We ran HSE06 + one-dimensional multiphonon theory on Ti substituting for B (TiB) in c-BN (net spin 1 μB at charge 0 and 2 μB at charge -1) (remark: such values missed their lab check badly, and real capture can be far faster) and found that its direct multiphonon capture cross-section at 300 K (electron capture at charge 0) is 9.3e-18 cm², its direct multiphonon capture cross-section at 150 K (electron capture at charge 0) is 1.3e-17 cm², its direct multiphonon capture cross-section at 450 K (electron capture at charge 0) is 7.3e-18 cm², its direct multiphonon capture coefficient at 300 K (electron capture at charge 0) is 1.7e-10 cm³/s and its activation energy of the capture cross-section near 300 K (electron capture at charge 0) is -0.01 eV. We ran r2SCAN meta-GGA on polar Pca2₁ HfO2 with cation-site La and anion-site H fractions of 6.25% and 3.12% respectively (stress-free, one quasi-random Hf30La2O62H2 cell) (remark: not checked against measurements) and found that its lattice constant a is 5.274 Å, its lattice constant b is 5.061 Å and its lattice constant c is 5.097 Å. When Ge dangling bond back-bonded to two Ge and one O near the HfO2/Ge(001) interface (0.4 Å into the Ge from interface 2, the lower (001) face of Ge against HfO2, total charge 0, reaction: among the atoms of Ge-H + HF, a step that breaks Ge-H, O-Hf, Hf-O, O-H and Hf-F and forms Ge-F, Hf-O and H-H) is calculated with HSE06 hybrid DFT (remark: one path at one site in one model; a more direct path may be much lower; an end point may not be fully relaxed; may include a change elsewhere in the stack; more than one step, with one saddle converged; not checked against measurements), the reverse barrier is 0.26 eV. When an In atom (bonded to 5 O; 2.66 Å from the defect) at an O vacancy (charge +2; the missing O was bonded to 1 In and 3 Zn; nearest metals Zn at 1.8 Å, Zn at 2.0 Å, In at 2.7 Å, Zn at 2.7 Å and In at 3.3 Å) in amorphous In-Zn-O with In:Zn = 2:1 is calculated with LAK on r2SCAN geometries (remark: such values missed their lab check, which had only other elements; a learned potential made the glass), the quadrupole coupling C_Q of ¹¹⁵In is -315 MHz. When EtOH adsorbed on GaN(0001), with three Cl for every four top Ga atoms (coverage 0.95 per nm², intact) is calculated with ωB97M-V//r2SCAN+rVV10 (remark: not checked against measurements; the slab has an unscreened polarization field; a bond of the surface opens), the adsorption energy (negative if bound) is -0.89 eV. We ran r2SCAN+rVV10//rev-vdW-DF2 on the reaction Ru(acac)2(CO)2* + O* → Ru(CH3C(O)CHC(CH2)O)(acac)(CO)2* + OH* on Ru(0001) precovered with 7.5 O per nm² (1.59 nm² cell, acac: acetylacetonate) (remark: the same calculation in rev-vdW-DF2 missed its lab check on clean surfaces' barriers) and found that its activation barrier from the separately adsorbed reactants is 1.00 eV. We ran G0W0@ωB97X-D3(BJ)//ωB97X-D3(BJ) on gaseous AlCl2(dmae) (name: dichloro(2-dimethylaminoethoxo)aluminium) and found that its binding energy of occupied level 1 (counted from the highest, with levels of like energy grouped) is 10.3 eV. We ran r2SCAN+rVV10 on an α-In2Se3-type In2S3 bilayer with AbBcA BaCcB stacking and the fourfold-coordinated cations of both layers away from the interface (under a vertical pressure of 4 GPa, sites lettered from the bottom, anions in capitals) (remark: not checked against measurements; a layer's own planes slip at some shifts, so it may keep its form only by symmetry) and found that its valence band maximum relative to the vacuum above (at 0.39 of the way from Γ to K) is -5.297 eV, its share of the valence band maximum on layer 1 from the bottom is 50 %, its share of the valence band maximum on layer 2 from the bottom is 50 %, its conduction band minimum relative to the vacuum above (at Γ) is -4.178 eV, its share of the conduction band minimum on layer 1 from the bottom is 52 % and its share of the conduction band minimum on layer 2 from the bottom is 48 %. We ran TASK on the oxygen vacancy (V_O) close to the interface of ZnO(11-20) with amorphous Al2O3 (3.5 Å into the amorphous Al2O3 from interface 2, at a site bonded to 3 Al) (remark: one site in one model; shallow levels aren't counted; a nearby site is lower; a lower state of another sort isn't counted; a lower structure may be missing) and found that its stable charge with the Fermi level at the VBM of ZnO is 2 e and its stable charge with the Fermi level at the CBM of ZnO is 1 e. When Au on Si's site next to interstitial vanadium (V, which isn't a vacancy) in diamond cubic Si in Fd-3m (charge +2, spin 1, about C2v symmetry, nucleus: Si with 4 Si at 2.34 to 2.35 Å, 4.8 Å from the atom with the most spin, mean of 2 alike) is calculated with HSE06 hybrid DFT (remark: the isotropic part lacks core polarization), the principal ²⁹Si hyperfine value (smallest in size) is -10.5 MHz, the principal ²⁹Si hyperfine value (middle in size) is -10.5 MHz and the principal ²⁹Si hyperfine value (largest in size) is -14.6 MHz. We ran HSE06 ΔSCF on r2SCAN geometries on an O atom (neighbours Ga at 1.85 Å (which has 4 O), Ga at 1.86 Å (4 O), In at 2.23 Å (5 O); 2.84 Å from the defect) at an O vacancy holding one H (charge +1; as H on metal; the missing O was bonded to 1 In and 2 Ga; nearest metals Ga at 2.1 Å, In at 2.5 Å, Ga at 2.6 Å, Ga at 3.2 Å and Ga at 3.4 Å) in In-Ga-Zn oxide (amorphous, 1:4:1 metal atomic ratio) (remark: not checked against measurements; a learned potential made the glass; without the cell's charged background, about 0.2 eV higher per unit of positive charge) and found that its core-level O 1s binding-energy shift (relative to its element's mean in the defect-free film) is 0.71 eV. We ran ωB97M-V/SMD//B3LYP-D4 on the first intermediate in the aqueous cleavage of the Si-Si bond of SiF3-SiH(SiH3)2 (a cluster model of silicon) by water (3 further explicit waters, in pure water, associative path; at this point: adduct) and found that its Si-Si Wiberg bond order (bond to the leaving group) is 0.88, its intrinsic atomic orbital charge on the central Si is 1.68 e, its intrinsic atomic orbital charge on the leaving Si is -0.09 e and its Si-O Wiberg bond order (new bond) is 0.56. When the loss of H⁺ and H2O from [La(C5H7O2)(H2O)7]²⁺ to give [La(C5H7O2)(OH)(H2O)5]⁺ in aqueous solution (ligand, in any protonation state: acetylacetonate) is calculated with ωB97M-V/SMD//B3LYP-D4 with 12 explicit outer waters (remark: this method missed its lab check; the method's mean absolute error on like measurements is 1.6 log units), the pKa at 25 °C is 11.6 and the standard Gibbs energy of reaction at 25 °C is 66.1 kJ/mol. When Sn_Zn defect near the interface between amorphous Al2O3 and the amorphous InGaZn4O7 beneath it (0.3 Å into the amorphous Al2O3 from interface 2, at a site bonded to 3 O) is calculated with TASK (remark: one site in one model; the same calculation in HSE06 missed its lab check), the effective correlation energy U (charge +1) is -0.16 eV. We ran r2SCAN ΔSCF on r2SCAN+rVV10 geometries on a surface Cu atom (bonded to 9 Cu, and to N of the adsorbate; 0.2 Å above the adsorbate-free surface's top heavy atom; one of 4 alike) beside the adsorbed product of the step Ti(NMe2)3* → Ti(NMe2)2* + NMe2* (earlier: Ti(NMe2)4 dissociates at its bond to NMe2) on Cu(111) (clean surface) (coverage 1.14 per nm²) (remark: its lab check passed, but had no case like this; the product may have lower forms) and found that its core-level Cu 2p3/2 binding energy (from the Fermi level, calibrated to one measured line) is 932.45 eV, its core-level Cu 2p3/2 binding-energy shift (relative to the substrate's own line) is -0.36 eV, its initial-state part of the Cu 2p3/2 shift (relative to the substrate's own line) is -0.24 eV and its final-state (screening) part of the Cu 2p3/2 shift (relative to the substrate's own line) is -0.12 eV. When an O atom (bonded to S, and to Hf of the surface) of intact adsorbed SO2 on amorphous HfO2 with 6.7 OH per nm² (coverage 0.84 per nm²) is calculated with PBEsol ΔSCF on r2SCAN+rVV10 geometries (remark: not checked against measurements; one small patch, and a learned potential made the glass), the core-level O 1s binding-energy shift (relative to O bonded to S in gaseous SO2) is -4.20 eV. When an O atom (bonded to 3 Ga at 1.84 to 1.95 Å) in amorphous Ga-Zn oxide (Ga:Zn = 5:1) (defect-free, quenched sample 3) is calculated with LAK on r2SCAN geometries (remark: such values missed their lab check; a learned potential made the glass), the quadrupole coupling C_Q of ¹⁷O is 5.74 MHz. When the first intermediate in the aqueous oxidation of the Si-Si bond of SiF3-SiH2SiH3 (a cluster model of silicon) by HO2⁻ (3 further explicit waters, etchant at 1 mol/L, multistep oxidation; at this point: adduct) is calculated with B3LYP-D4/C-PCM, the Si-Si distance (bond to the leaving group) is 2.346 Å, the Si-O distance (new bond) is 1.672 Å and the angle between the new bond and the bond to the leaving group is 124 degrees. We ran RPBE on Mo diffusion along the coincidence interface of Ru(0001) with O-terminated α-quartz SiO2(0001) (matched at 13:4 surface cells, rotated by 13.9°, SiO2 strained by -0.9% and -0.9%) (remark: the same calculation in r2SCAN missed its lab check; an idealized interface; a lower path may exist) and found that its migration barrier of the pair of substitutional Mo and a vacancy on Ru sites (along [2-1-10]) is 2.61 eV and its migration barrier of the pair of substitutional Mo and a vacancy on Ru sites (along [01-10]) is 2.61 eV. We ran r2SCAN+rVV10 on the band of the Ir-C stretch of CH2 bonded to C and Ir (one mode per cell) at the reacting site after the step ZnEt2 → ZnEt* + Et* on Ir(111) (clean) (1.0 nm² cell) (remark: the product may have lower forms) and found that its mean length of the stretching bonds is 2.128 Å. We ran r2SCAN meta-GGA on a Zn atom (bonded to 5 O; to 4 O without the defect; 3.97 Å from the defect) at an O vacancy with one H 2.4 Å away (charge -1; as H on metal; the missing O was bonded to 3 Ga; the metals nearest to the vacant site are Ga at 1.4 Å, Zn at 2.0 Å, Ga at 2.3 Å, Zn at 3.0 Å and Ga at 3.2 Å) in In-Ga-Zn oxide (amorphous, 1:2:1 metal atomic ratio) (remark: not checked against measurements; a learned potential made the glass; metals trap two of the electrons, and in HSE06 such forms are almost never as stable as charge +1; without the cell's charged background, about 0.2 eV higher per unit of positive charge; with the core hole its sign may differ) and found that its initial-state Zn 1s binding-energy shift (relative to its element's mean in the defect-free film) is -0.58 eV and its initial-state Zn 1s binding-energy shift (relative to the same atom without the defect) is -0.68 eV. We ran DFT (PBEsol) on the band of the antisymmetric Si-H stretch of SiH3 bonded to Si (one mode per cell) at the reacting site after the step Si2H6(g) → Si2H5* + H* (at two bonded surface atoms (bare Ge and bare Ge)) on otherwise H-covered Ge(110) (1.4 nm² cell) (remark: not checked against measurements; the product may have lower forms) and found that its infrared intensity (per cell, field normal to the surface) is 0.4 km/mol. We ran HSE06 hybrid DFT on an As vacancy with added 2 H near the interface of Al2O3 on As-terminated In0.5Ga0.5As(001) (1.1 Å into the In0.5Ga0.5As from interface 1, the upper As-terminated (001) face of In0.5Ga0.5As against Al2O3) (remark: one site in one model; this method missed its lab check) and found that its isotropic In-115 hyperfine coupling of the atom with the most spin (charge state 0) is 4622.5 MHz. When Sc–O bond cleavage in ScCl2(H2O)-OSc(OH)2(H2O) (a cluster model of Sc2O3) by HCl in aqueous solution (3 further explicit waters, etchant at 1 mol/L, its parts already together, a path on which the metal first binds the new group) is calculated with PBE0-D3(BJ)/SMD//B3LYP-D4 (remark: this method missed its lab check; includes the metal's uptake of water; the metal may hold too few waters; forms with a further bridge, which can be much lower, were left out), the Gibbs energy of the reactant complex relative to the separated reactants (25 °C) is -101.8 kJ/mol, the Gibbs energy of the first transition state relative to the separated reactants (Sc-Cl forms, 25 °C) is -83.7 kJ/mol, the Gibbs energy of the intermediate relative to the separated reactants (with the bond whole and a new group other than water on the metal, 25 °C) is -118.5 kJ/mol, the Gibbs energy of the second transition state relative to the separated reactants (Sc-O breaks, 25 °C) is -66.7 kJ/mol and the Gibbs energy of the product complex relative to the separated reactants (25 °C) is -91.9 kJ/mol. When solute Mn atoms in Ta in P4_2/mnm is calculated with PBEsol on r2SCAN geometries (remark: the same calculation in r2SCAN missed its lab check), the equilibrium activation energy of diffusion as an interstitial, from its most stable site is 3.01 eV. When an O atom (in C3H8AlO2; bonded to C and Al; accepting an H bond from O) of the adsorbed product of the step O-AlMe(OiPr)* + H2O → O-Al(OH)(OiPr)* + CH4 (earlier: AlMe2(OiPr) monomer binds at O-H and loses Me as CH4) on hydroxylated α-Al2O3(0001), with 15.3 bridging OH per nm² (coverage 0.73 per nm²) is calculated with r2SCAN on r2SCAN+rVV10 geometries (remark: the product may have lower forms), the adsorbate's gain of Bader electrons with the core hole (which overstates the charge transfer) is 0.15. We ran HSE06 hybrid DFT on the Na-N pair (Na(i)–N(O)) in alpha-quartz SiO2 in P3_221 (charge -1, spin 1/2, about C1 symmetry, nucleus: O with 2 Si at 1.60 to 1.66 Å, 1.66 Å from the atom with the most spin) (remark: this charge is never the stable one) and found that its principal ¹⁷O hyperfine value (smallest in size) is -26.5 MHz, its principal ¹⁷O hyperfine value (middle in size) is -26.8 MHz, its principal ¹⁷O hyperfine value (largest in size) is -39.1 MHz and its core-polarization part of the isotropic ¹⁷O hyperfine coupling is 2.64 MHz. We ran LAK ΔSCF on r2SCAN geometries on an O atom (bonded to 1 Al at 1.79 Å and 1 Ta at 1.87 Å with an angle of 144°; bonded to the added Al; 2.0 Å into the amorphous Ta2O5 from the electrode's outer plane) at Al on Ti's site (0.3 Å outside the electrode's outer plane) in a stack of amorphous Ta2O5 layer between (001)-oriented TiN electrodes with an additional 5.2 oxygen atoms per square nanometre (remark: atoms' shifts narrowly missed their lab check; one small model of the interface; the oxide's binding energies are probably too high) and found that its core-level O 1s binding energy (from the Fermi level, calibrated to one measured line) is 529.86 eV. We ran r2SCAN-D4//ωB97X-D3(BJ) on the pre-reaction complex of the gas-phase protolysis ZrCl4 + CH3SH → Zr(CH3S)Cl3 + HCl (singlet) (remark: not checked against measurements) and found that its enthalpy at 298 K relative to the separated reactants is -54.2 kJ/mol. When Cu substituting for Ni (CuNi) in Ni2 Si1 in Pnma (the lowest of the inequivalent sites, rich limits set by the pure elements or spontaneous vacancies, ignoring other compounds) is calculated with RPBE on r2SCAN geometries (remark: not checked against measurements), the solution energy (Ni-rich, Cu from bulk Cu) is 0.79 eV and the solution energy (Si-rich, Cu from bulk Cu) is 0.02 eV. When the reaction Zr(CH3)2(Cp)* → Zr(CH3)(Cp)* + CH3* on Al-terminated D023-ZrAl3(110) is calculated with r2SCAN+rVV10//rev-vdW-DF2 (remark: this method puts whole depositions too far uphill), the reaction energy (each species adsorbed separately) is -0.36 eV. When an O atom (bonded to 3 In and 1 Ga; to 3 In without the defect; 3.54 Å from the defect) at interstitial H (charge -1; as H on metal; nearest metals In at 1.8 Å, In at 3.1 Å, In at 3.4 Å, In at 3.5 Å and In at 3.5 Å) in In-Ga-Zn oxide (amorphous, 4:1:1 metal atomic ratio) is calculated with r2SCAN meta-GGA (remark: such values missed their lab check; a learned potential made the glass; usually not the lowest form at this charge), the quadrupole coupling C_Q of ¹⁷O is 2.68 MHz and the field-gradient asymmetry η is 0.58.